DFT results

At the PBEsol+DMFT level, VTl2F4 in I4/mmm (+2.4% biaxial strain in the (001) plane, other dimensions held) shows a largest lasting moment of a d shell in the paramagnet of 2.958 μB and a largest instantaneous moment of a d shell of 2.998 μB.
At the PBEsol+DMFT level, monoclinic CoIr₃Pt₈ in C2/m, no. 12 shows a largest lasting moment of a d shell in the paramagnet of 1.584 μB, a largest instantaneous moment of a d shell of 1.904 μB and a mass enhancement of the quasiparticles of 1.609.
According to PBEsol+DMFT, orthorhombic Zr₃TiN₂ in Amm2, no. 38 has a largest lasting moment of a d shell in the paramagnet of 0.092 μB, a largest instantaneous moment of a d shell of 1.491 μB and a mass enhancement of the quasiparticles of 1.050.
According to PBEsol+DMFT, hexagonal MgCo₅ in P-62m, no. 189 (constrained to the MgRh₅ lattice) has a largest lasting moment of a d shell in the paramagnet of 1.141 μB and a largest instantaneous moment of a d shell of 1.700 μB.